Computed values

Calculations on CB electrons in SnTaF<sub>7</sub> (space group P2<sub>1</sub>/m, #11) with r2SCAN+SOC (remark: The electrons are so heavy that they may hop rather than move in bands, which the calculation assumes) yield a Seebeck coefficient at 900 K (doping 1e+18 per cm³) of -819 μV/K, a Seebeck coefficient at 900 K (doping 1e+19 per cm³) of -621 μV/K, a Seebeck coefficient at 900 K (doping 1e+20 per cm³) of -422 μV/K and a Seebeck coefficient at 900 K (doping 1e+21 per cm³) of -226 μV/K.

Calculations on holes in Li4(OH)3Cl (space group P21/m) with r2SCAN+SOC (remark: The holes are so heavy that they may hop rather than move in bands, which the calculation assumes) yield a Seebeck coefficient at 900 K (doping 1e+18 per cm³) of 876 μV/K, a Seebeck coefficient at 900 K (doping 1e+19 per cm³) of 678 μV/K, a Seebeck coefficient at 900 K (doping 1e+20 per cm³) of 480 μV/K and a Seebeck coefficient at 900 K (doping 1e+21 per cm³) of 282 μV/K.

Calculations on electrons in K2UO4 (space group I4/mmm) with HSE06+SOC yield a Seebeck coefficient at 900 K (doping 1e+18 per cm³) of -757 μV/K, a Seebeck coefficient at 900 K (doping 1e+19 per cm³) of -559 μV/K, a Seebeck coefficient at 900 K (doping 1e+20 per cm³) of -362 μV/K and a Seebeck coefficient at 900 K (doping 1e+21 per cm³) of -179 μV/K.

Calculations on holes in LuRh3C (space group Pm-3m) with HSE06+SOC yield a Seebeck coefficient at 900 K (doping 1e+18 per cm³) of 8 μV/K, a Seebeck coefficient at 900 K (doping 1e+19 per cm³) of 9 μV/K, a Seebeck coefficient at 900 K (doping 1e+20 per cm³) of 18 μV/K and a Seebeck coefficient at 900 K (doping 1e+21 per cm³) of 79 μV/K.

With HSE06+SOC, we obtain for holes in Ag2CdSiTeS3 (space group Cm) a Seebeck coefficient at 900 K (doping 1e+18 per cm³) of 704 μV/K, a Seebeck coefficient at 900 K (doping 1e+19 per cm³) of 506 μV/K, a Seebeck coefficient at 900 K (doping 1e+20 per cm³) of 309 μV/K and a Seebeck coefficient at 900 K (doping 1e+21 per cm³) of 122 μV/K.

With HSE06, we obtain for electrons in TbH3 (space group P-3c1) a Seebeck coefficient at 900 K (doping 1e+18 per cm³) of 1 μV/K, a Seebeck coefficient at 900 K (doping 1e+19 per cm³) of -177 μV/K and a Seebeck coefficient at 900 K (doping 1e+20 per cm³) of -145 μV/K.

With HSE06+SOC, we obtain for CB electrons in Ba<sub>3</sub>MoO<sub>6</sub> (space group P2<sub>1</sub>/c, #14) a Seebeck coefficient at 900 K (doping 1e+18 per cm³) of -713 μV/K, a Seebeck coefficient at 900 K (doping 1e+19 per cm³) of -515 μV/K, a Seebeck coefficient at 900 K (doping 1e+20 per cm³) of -319 μV/K and a Seebeck coefficient at 900 K (doping 1e+21 per cm³) of -137 μV/K.

Calculations on CB electrons in BaAlTaO<sub>5</sub> (space group C2/c, #15) with HSE06+SOC yield a Seebeck coefficient at 900 K (doping 1e+18 per cm³) of -787 μV/K, a Seebeck coefficient at 900 K (doping 1e+19 per cm³) of -589 μV/K, a Seebeck coefficient at 900 K (doping 1e+20 per cm³) of -390 μV/K and a Seebeck coefficient at 900 K (doping 1e+21 per cm³) of -190 μV/K.

With HSE06+SOC, we obtain for electrons in ScGaAl2O6 (space group C2/c) a Seebeck coefficient at 900 K (doping 1e+18 per cm³) of -538 μV/K, a Seebeck coefficient at 900 K (doping 1e+19 per cm³) of -343 μV/K, a Seebeck coefficient at 900 K (doping 1e+20 per cm³) of -168 μV/K and a Seebeck coefficient at 900 K (doping 1e+21 per cm³) of -81 μV/K.

Calculations on holes in ZnPo (space group F-43m) with HSE06+SOC yield a Seebeck coefficient at 900 K (doping 1e+18 per cm³) of -51 μV/K, a Seebeck coefficient at 900 K (doping 1e+19 per cm³) of 36 μV/K and a Seebeck coefficient at 900 K (doping 1e+20 per cm³) of 164 μV/K.

Calculations on mobile holes (h⁺) in Sm(OH)<sub>2</sub>Cl (space group Pnma, #62) with r2SCAN+SOC yield a Seebeck coefficient at 900 K (doping 1e+18 per cm³) of 762 μV/K, a Seebeck coefficient at 900 K (doping 1e+19 per cm³) of 564 μV/K, a Seebeck coefficient at 900 K (doping 1e+20 per cm³) of 367 μV/K and a Seebeck coefficient at 900 K (doping 1e+21 per cm³) of 183 μV/K.

With HSE06+SOC, we obtain for holes in BaO₇Te₂Zn (space group Ama2) a Seebeck coefficient at 900 K (doping 1e+18 per cm³) of 751 μV/K, a Seebeck coefficient at 900 K (doping 1e+19 per cm³) of 553 μV/K, a Seebeck coefficient at 900 K (doping 1e+20 per cm³) of 355 μV/K and a Seebeck coefficient at 900 K (doping 1e+21 per cm³) of 161 μV/K.

With HSE06+SOC, we obtain for CB electrons in In<sub>2</sub>AlP<sub>3</sub> (space group I-4m2, #119) a Seebeck coefficient at 900 K (doping 1e+18 per cm³) of -561 μV/K, a Seebeck coefficient at 900 K (doping 1e+19 per cm³) of -373 μV/K, a Seebeck coefficient at 900 K (doping 1e+20 per cm³) of -222 μV/K and a Seebeck coefficient at 900 K (doping 1e+21 per cm³) of -115 μV/K.

With r2SCAN+SOC, we obtain for electrons in Sr2La2O5 (space group Cmce) a Seebeck coefficient at 900 K (doping 1e+18 per cm³) of -689 μV/K, a Seebeck coefficient at 900 K (doping 1e+19 per cm³) of -491 μV/K, a Seebeck coefficient at 900 K (doping 1e+20 per cm³) of -294 μV/K and a Seebeck coefficient at 900 K (doping 1e+21 per cm³) of -107 μV/K.

With HSE06+SOC, we obtain for mobile holes (h⁺) in CsCa(CO<sub>3</sub>)F (space group P-62m, #189) (remark: The holes are so heavy that they may hop rather than move in bands, which the calculation assumes) a Seebeck coefficient at 900 K (doping 1e+18 per cm³) of 737 μV/K, a Seebeck coefficient at 900 K (doping 1e+19 per cm³) of 539 μV/K, a Seebeck coefficient at 900 K (doping 1e+20 per cm³) of 339 μV/K and a Seebeck coefficient at 900 K (doping 1e+21 per cm³) of 129 μV/K.

Calculations on CB electrons in Cd<sub>2</sub>ZnO<sub>3</sub> (space group Imm2, #44) with r2SCAN+SOC (remark: The undoped crystal's own electrons and holes change the coefficient by 10 μV/K or more up to 10¹⁸ per cm³ at 600 K and up to 10¹⁹ at 900 K, and the second set's often at heavier doping and lower temperature too. Those values hang on the gap, and on giving electrons and holes the same relaxation time. r2SCAN usually makes a gap too narrow. HSE06 gives these bands a gap of 1.25 eV) yield a Seebeck coefficient at 900 K (doping 1e+18 per cm³) of -109 μV/K, a Seebeck coefficient at 900 K (doping 1e+19 per cm³) of -121 μV/K and a Seebeck coefficient at 900 K (doping 1e+20 per cm³) of -75 μV/K.